{"formula": "cubic Sc6In2O", "sg": "Fm-3m", "case": "(111)-oriented surface, 15.4 Å film", "xc": "HSE", "calculated band gap [eV]": 0.00}
{"formula": "trigonal Sr2CaAg3", "sg": "P-3m1", "case": "(10-10)-oriented surface, 4.6 Å film", "xc": "SOGGA", "calculated band gap [eV]": 0.00}
{"formula": "hexagonal FeCoSi", "sg": "P-62m", "case": "(10-10)-oriented surface, 15.2 Å film", "xc": "HSE", "calculated band gap [eV]": 0.00}
{"formula": "CdI2-type SiS2", "sg": "P-3m1", "case": "freestanding sheet, 3 layers", "xc": "HISS", "calculated band gap [eV]": 2.69}
{"formula": "rhombohedral Y4Ag2InGa", "sg": "R-3m", "case": "(11-20)-oriented surface, 12.8 Å film", "xc": "r²SCAN", "calculated band gap [eV]": 0.00}
{"formula": "ScInAl", "sg": "P-6m2", "case": "(11-20) surface, 11.6 Å film", "xc": "N12-SX", "calculated band gap [eV]": 0.00}
{"formula": "tetragonal Pt3AuZn4", "sg": "P4/mmm", "case": "(110)-oriented surface, 4.0 Å film", "xc": "HISS", "calculated band gap [eV]": 0.00}
{"formula": "tetragonal BaMg2AgZn", "sg": "I4mm", "xc": "HISS", "calculated band gap [eV]": 0.00}